Simulation summary

## C₂₀H₁₂N₄NiS₈ (space group P1̄), external pressure of 1 GPa
HSE06+D3(BJ) results
largest single-site spin moment (m_max): 0.262 Bohr magnetons

## LaMnSbO₆ (space group P312), external pressure of 6 GPa
HSE results
largest single-site spin moment (m_max): 2.731 Bohr magnetons

## H₈Mn₃P₂O₁₂ (space group P2₁/c)
r2SCAN+rVV10 results
remark: not the ground state
largest single-site spin moment (m_max): 4.392 Bohr magnetons

## Na2Li2MoO4 (space group C2/m)
r²SCAN results
remark: doubtful: differences from other cells or methods may come from unequal k-meshes, smearings or other settings
largest single-site spin moment (m_max): 1.274 Bohr magnetons